formula, space group, system, functional, remark, surface energy γ [J m-2], experiment
beta-tin (110), -, 4.1 Å film, LDA (VWN), doubtful: it includes the strain energy of another functional's geometry, 0.63, Sn (I41/amd): mean surface energy 0.68 J/m² (solid at melting point)
ReFe3 (0001), No. 194, 6.0 Å film, SevenNet-l3i5 (machine-learned potential), -, 2.71, -